compound  space group  system  method  result
InTi2N (11-20)  #194  4.6 Å thin film  r²SCAN+SOC  electronic DOS in a window of about ±0.2 eV centered on the Fermi energy 0.430 states/eV per atom
Pt3Fe  #194  neutral missing Fe atom, 24-atom supercell  vdW-DF2  electronic DOS in a window of about ±0.4 eV centered on the Fermi energy 1.088 states/eV per atom; spin polarization near the Fermi level -23.34 %; net spin magnetisation per cell 20.69 μ_B; largest on-site spin moment 3.041 μ_B
MoNbO4  #119  neutral missing O atom (next to 1 Mo and 2 Nb), 30-atom supercell  r2SCAN  electronic DOS in a window of about ±0.4 eV centered on the Fermi energy 0.241 states/eV per atom
Ga2NiRhSr  #119  -  PET-OMat-S (machine-learned potential)  lowest optical-branch frequency at the BZ center (negative for an imaginary mode) 104.3 cm-1